[DFT (PBE)] HfZr2TiSi4 (Pm, monoclinic), +3% (001) biaxial strain, out-of-plane dimension fixed: electronic DOS in a window of about ±0.2 eV centered on the Fermi energy = 0.296 states/eV per atom, elastic strain energy = 30.14 meV per atom, average in-plane stress (tensile positive) = 8.979 GPa
[DFT (PBE)] HfW2MoN4 (P3m1, trigonal): calculated Eg = 0.00 eV
[DFT (PBEsol)] AlCu (P4/mmm, tetragonal) (remark: without LO-TO splitting): highest phonon wavenumber at q = 0 (without LO–TO splitting) = 263 cm⁻¹
[PET-OMat-S (machine-learned potential)] PdCo2Ni (P21/m, monoclinic): mean atomic volume = 12.1 Å³ per atom